When ordered Mg1.5Cd0.5Cu [P4/mmm] is calculated with r²SCAN (remark: doubtful: the k-mesh, or the interpolation on it, may be too coarse), the unit-cell edge length a is 3.203 Å and the c-axis length is 9.951 Å.

We ran r²SCAN on chalcopyrite silver thiogallate [I-42d] (-1.5% biaxial strain in the (110) plane) and found that its elastic strain energy is 3.194 meV per atom and its mean biaxial stress (tension positive) is -1.584 GPa.

When ordered Ga0.2Al0.8N [Imm2] is calculated with r2SCAN+D4, the atomic volume is 10.5 A^3/atom.

We ran GGA-PBEsol on Mo1 Ni3 [Pmmm] (remark: without LO-TO splitting) and found that its top zone-centre optical mode is 272 1/cm.